Simulation summary

## monoclinic chromium(III) vanadate in C2/m
r2SCAN+U results
net spin moment: 0.00 μB/atom

## rhombohedral YZrAsSe in R3m
r²SCAN results
net spin moment: 0.00 μB/atom

## triclinic lutetium hafnate in P1
HSE results
net spin moment: 0.00 μB/atom

## orthorhombic ScSI in Pmmn
GGA-PBE results
net spin moment: 0.00 μB/atom

## rhombohedral Ni2Te3 in R-3m
r2SCAN+rVV10 results
net spin moment: 0.00 μB/atom

## cubic Hf6Ni8Ir8Si7 in Fm-3m
r²SCAN results
net spin moment: 0.00 μB/atom

## tetragonal Hf5Be2P in I4/mcm
r²SCAN results
net spin moment: 0.50 μB/atom

## orthorhombic YbLuGa4 in Imm2
r²SCAN results
net spin moment: 0.00 μB/atom

## rhombohedral BCN in R3m
GGA-PBE results
net spin moment: 0.00 μB/atom

## monoclinic Co9P in C2/m
r²SCAN results
net spin moment: 1.48 μB/atom

## monoclinic Cs5(N3)Se2 in C2/c
r²SCAN results
net spin moment: 0.00 μB/atom

## monoclinic potassium trichloridocuprate(II) in P21/c
GGA-PBE results
net spin moment: 0.00 μB/atom

## orthorhombic SrZn2OS2 in Pmn21
GGA-PBE results
net spin moment: 0.00 μB/atom

## cubic KAg3HfS4 in P-43m
r²SCAN results
net spin moment: 0.00 μB/atom

## monoclinic Ho4B2O9 in C2
GGA-PBE results
remark: 4f moments left out
net spin moment: 0.00 μB/atom

## tetragonal KThTa2N5 in P4/mmm
r²SCAN results
net spin moment: 0.00 μB/atom

## monoclinic KGdGeSe4 in P21
GGA-PBE results
net spin moment: 0.00 μB/atom

## tetragonal CaCeF6 in P42/m
r²SCAN results
net spin moment: 0.00 μB/atom

## hexagonal chromium sesquioxide in P6322
r2SCAN+U results
net spin moment: 0.00 μB/atom

## BaFe2O4 in C2
r2SCAN+rVV10 results
net spin moment: 0.00 μB/atom

## hexagonal strontium zinc oxysulfide in P63mc
r2SCAN+rVV10 results
net spin moment: 0.00 μB/atom

## tetragonal ReTcCoP in I-4
r²SCAN results
remark: the magnetic order is undecided
net spin moment: 0.00 μB/atom

## orthorhombic Sr2CrRhO6 in Cmc21
r2SCAN+U results
net spin moment: 0.10 μB/atom

## monoclinic K3ZnP2H in Cm
r²SCAN results
net spin moment: 0.00 μB/atom